{"compound": "ordered LaIn0.5Ga1.5", "space_group": "No. 69", "method": "r²SCAN", "formation energy per atom [eV/atom]": -0.76}